Calculated properties

Compound & Space group & Theory & Shear modulus [GPa] & Young's modulus [GPa] & Poisson ratio & Density [g/cm³] & Hydrostatic bulk modulus [GPa] & Universal anisotropy index \\
\hline
O$_{12}$Ru$_4$Sr$_3$ & I4/mmm & r2SCAN & 94.5 & 240 & 0.27 & 6.07 & 174 & 0.23 \\